Computed values

[B3LYP-D4/C-PCM with no outer waters] aqueous [AuBr2(H2O)2]⁺, square planar, singlet: bond distance between Au and Br = 2.411 Å, Au–OH2 bond length = 2.120 Å